DFT results

| Crystal | System | Functional | Minimum non-bonding separation of adsorbate H from surface W [Å] | Largest adsorption-induced change in Si-N bond length [Å] | Largest adsorption-induced change in C-N bond length [Å] | Largest adsorption-induced change in C-H bond length [Å] |
|---|---|---|---|---|---|---|
| SiMe3(NMe2) adsorbed on W(110), with half a layer of O in threefold hollows (2×1) | coverage 0.88 per nm², intact | r2SCAN+rVV10 | 2.86 | 0.034 | 0.016 | -0.011 |